Simulation summary

We ran DFT-r2SCAN on neutral V_Ba in hexagonal BaAg2 (P6/mmm, hexagonal) (in the barium-rich limit) and found that its E_f is 2.76 eV.

We ran DFT-r2SCAN on a neutral Fe vacancy in HfMnFe4 (F-43m) (Fe-rich) and found that its E_f is 2.19 eV.

We ran DFT-HSE06 on neutral V_O in orthorhombic LaInO3 (Pnma, orthorhombic) (in the oxygen-rich limit) and found that its E_f is 4.71 eV.

We ran DFT-r2SCAN on neutral V_Zn in orthorhombic Ba3Pd2Zn3 (Cmcm, orthorhombic) (in the zinc-rich limit) and found that its E_f is 0.59 eV.